With r2SCAN meta-GGA, we obtain for LaCuO3 (R-3c) (at 300 K) a phonon frequency at which cumulative κ<sub>lat</sub> reaches 50% of the total of 113 cm⁻¹ and a phonon frequency at which cumulative κ<sub>lat</sub> reaches 90% of the total of 476 cm⁻¹.

Calculations on K3MoO(SH)S3 (Pmn21) with r2SCAN+rVV10 yield an rms displacement u<sub>rms</sub> of O along [100] at T = 298 K of 0.163 Å, a √⟨u_b²⟩ of O at 298 K of 0.166 Å, an rms thermal displacement of O atoms parallel to c at 298 K of 0.128 Å, an rms displacement u<sub>rms</sub> of H along [100] at T = 298 K of 0.271 Å, a √⟨u_b²⟩ of H at 298 K of 0.254 Å and an rms thermal displacement of H atoms parallel to c at 298 K of 0.190 Å.

With HSE06 + SOC, we obtain for p-type transport in Li<sub>2</sub>Nb<sub>4</sub>O<sub>11</sub> (C2/c) a thermoelectric power at 900 K and a carrier density of 1e+18 cm⁻³ of 814 uV/K, a thermoelectric power at 900 K and a carrier density of 1e+19 cm⁻³ of 616 uV/K, a thermoelectric power at 900 K and a carrier density of 1e+20 cm⁻³ of 418 uV/K and a thermoelectric power at 900 K and a carrier density of 1e+21 cm⁻³ of 226 uV/K.

Calculations on BaLa<sub>2</sub>Se<sub>4</sub> (Pnma) (temp. 300 K) with r2SCAN+rVV10 yield a lattice contribution to the thermal conductivity parallel to a of 1.1 W m⁻¹ K⁻¹, a lattice thermal conductivity along the b axis of 2.1 W m⁻¹ K⁻¹ and a κ<sub>lat</sub> (c axis) of 1.2 W m⁻¹ K⁻¹.

Calculations on electrons in dolomite-type SrSn(BO3)2 (R-3) with r2SCAN + SOC yield a max. power factor/τ (T = 300 K) of 3.5 ×10¹⁰ W/(m K² s), a max. power factor/τ (T = 600 K) of 9.8 ×10¹⁰ W/(m K² s) and a max. power factor/τ (T = 900 K) of 18 ×10¹⁰ W/(m K² s).

With HSE06 + SOC, we obtain for p-type transport in ordered ZnSe<sub>0.2</sub>S<sub>0.8</sub> (I-4m2) a thermoelectric power at 300 K and a carrier density of 1e+18 cm⁻³ of 494 uV/K, a thermoelectric power at 300 K and a carrier density of 1e+19 cm⁻³ of 306 uV/K, a thermoelectric power at 300 K and a carrier density of 1e+20 cm⁻³ of 161 uV/K and a thermoelectric power at 300 K and a carrier density of 1e+21 cm⁻³ of 63 uV/K.

With r2SCAN meta-GGA, we obtain for K<sub>2</sub>PdS<sub>2</sub> (Immm) (temp. 300 K) a median mean free path (MFP) of heat-conducting phonons of 14 nm, a median v<sub>g</sub> of heat-carrying phonons of 2.4 km/s and a median relaxation time τ of the heat carriers of 5.6 ps.

With r2SCAN+U, we obtain for CrTiTaO<sub>6</sub> (P4<sub>2</sub>nm) an rms thermal displacement of Cr atoms parallel to c at 298 K of 0.051 Å, a u<sub>rms</sub> of Cr perpendicular to c at 298 K of 0.056 Å, an rms thermal displacement of Ti atoms parallel to c at 298 K of 0.067 Å, a u<sub>rms</sub> of Ti perpendicular to c at 298 K of 0.082 Å, an rms thermal displacement of Ta atoms parallel to c at 298 K of 0.060 Å and a u<sub>rms</sub> of Ta perpendicular to c at 298 K of 0.072 Å.

Calculations on p-type transport in CaTiSi<sub>2</sub>O<sub>7</sub> (C2) with HSE06 + SOC yield a max. power factor/τ (T = 300 K) of 11 ×10¹⁰ W/(m K² s), a max. power factor/τ (T = 600 K) of 19 ×10¹⁰ W/(m K² s) and a max. power factor/τ (T = 900 K) of 21 ×10¹⁰ W/(m K² s).

With r2SCAN meta-GGA, we obtain for TiGe<sub>2</sub> (P6<sub>2</sub>22) an rms atomic displacement of titanium per Cartesian direction at 0 K of 0.041 Å and an rms atomic displacement of germanium per Cartesian direction at 0 K of 0.041 Å.

With r2SCAN + SOC, we obtain for Zr2FePdBi2 (I-42d) (remark: The undoped crystal's own electrons and holes change the coefficient by 10 μV/K or more up to 10¹⁸ per cm³ at 600 K and up to 10¹⁹ at 900 K, and the second set's often at heavier doping and lower temperature too. Those values, of which some even have their sign reversed, hang on the gap, and on giving electrons and holes the same relaxation time. HSE06 gives these bands a gap of 1.00 eV) an equilibrium electron-hole pair density of the undoped crystal at 600 K of 2.3e+17 cm^-3 and an equilibrium electron-hole pair density of the undoped crystal at 900 K of 5.4e+18 cm^-3.

Calculations on free holes in Ag2S3SnTeZn (Cm) with r2SCAN + SOC (remark: The undoped crystal's own electrons and holes change the coefficient by 10 μV/K or more up to 10¹⁹ per cm³ at 600 K and up to 10²⁰ at 900 K, and the second set's often at heavier doping and lower temperature too. Those values, of which some even have their sign reversed, hang on the gap, and on giving electrons and holes the same relaxation time. r2SCAN usually makes a gap too narrow. HSE06 gives these bands a gap of 0.89 eV) yield a thermoelectric power at 900 K and a carrier density of 1e+18 cm⁻³ of -98 uV/K, a thermoelectric power at 900 K and a carrier density of 1e+19 cm⁻³ of 50 uV/K, a thermoelectric power at 900 K and a carrier density of 1e+20 cm⁻³ of 318 uV/K and a thermoelectric power at 900 K and a carrier density of 1e+21 cm⁻³ of 142 uV/K.